First-principles data

* orthorhombic TaV3B6 (Amm2): DFT-r2SCAN E_f -0.81 eV atom⁻¹
* monoclinic Mo2C8O2NCl4 (P2/m): r²SCAN+rVV10 E_f -0.68 eV atom⁻¹
* tetragonal Ti2TaVC4 (I-4m2): DFT-r2SCAN E_f -0.82 eV atom⁻¹
* monoclinic CaNi2O4 (P21/m): DFT-r2SCAN E_f -1.72 eV atom⁻¹
* orthorhombic MgAg3Ga2 (Pmmn): DFT-r2SCAN E_f -0.07 eV atom⁻¹
* cubic La2W2O9 (I213): DFT-r2SCAN E_f -3.01 eV atom⁻¹ [measured: La2W2O9 (P-1): formation enthalpy -3707 kJ/mol]
* cubic Th3Sb4 (I-43d): HSEsol E_f -1.15 eV atom⁻¹
* orthorhombic CuPtCl4 (Pbam): r²SCAN+rVV10 E_f -0.65 eV atom⁻¹
* orthorhombic BeAl2SnO6 (Pnma): DFT-HSE06 E_f -2.66 eV atom⁻¹
* Li3ScTi4Co2Ni3Ge5 (P1): r²SCAN+rVV10 E_f -0.62 eV atom⁻¹
* monoclinic germania (P2/m): DFT-HSE06 E_f -1.65 eV atom⁻¹ [measured: GeO2 (phase not stated): formation enthalpy -580 kJ/mol, or -2 eV/atom (298 K)]
* rhombohedral rhodium ditelluride (R-3m): vdW-DF-cx E_f -0.32 eV atom⁻¹
* tetragonal TaWSi4 (P4/mmm): r²SCAN+rVV10 E_f -0.37 eV atom⁻¹
* cubic LiTaIr2 (Fm-3m): DFT-r2SCAN E_f -0.68 eV atom⁻¹
* CaRe4B4 (P42/n): DFT-r2SCAN E_f -0.34 eV atom⁻¹
* B17O21N3 (C2): DFT-HSE06 E_f -2.29 eV atom⁻¹